OFR2 gives Ti2WPd3Ge3 [Amm2] a density of states within about 0.4 eV of the Fermi level of 0.734 states/eV per atom.

hybrid DFT (HSE06) predicts that La₂AgSi₃ [No. 69] has a density of states within about 0.4 eV of the Fermi level of 0.308 states/eV per atom.